1. hexagonal W3Co3GeSi2 (P-62m): SevenNet-0 (machine-learned potential) (remark: without LO-TO splitting) highest-frequency Γ mode without LO–TO splitting 376 cm^-1
2. rhombohedral CdZnSeTe (R3m), uniaxial [1-100] strain of +1.5%: PBE computed Eg 0.70 eV
3. MoTe2 (molybdenum ditelluride), freestanding sheet, +0.8% equibiaxial in-plane strain: PBEsol mean nearest-neighbor separation 2.714 Å, height difference Δz between the highest and lowest atoms 4.082 Å, d_min(Mo–first shell) 2.675 Å, maximum first-shell Mo–neighbour separation r_max 2.886 Å
4. monoclinic HfZr2TiO8 (Pm), uniaxial [001] strain of +0.5%: PBEsol harmonic mean of the directional hole effective masses 2.646 m₀, total energy per atom referenced to zero strain 0.061 meV per atom, applied uniaxial stress (σ > 0 for tension) 0.202 GPa
5. orthorhombic BAlNSb (Pmm2): PBE formation energy from the elements 0.01 eV atom⁻¹
6. trigonal Ru3Ir (P-3m1), -2% (11-20) biaxial strain: PBEsol volume 13.2 Å3/atom
7. AlB3N3P (P3m1): r²SCAN+rVV10 harmonic mean of the directional hole effective masses 0.251 m₀
8. orthorhombic Ta2CSi (Pmm2): PET-MAD-S 1.6 (machine-learned potential) formation energy from the elements -0.27 eV atom⁻¹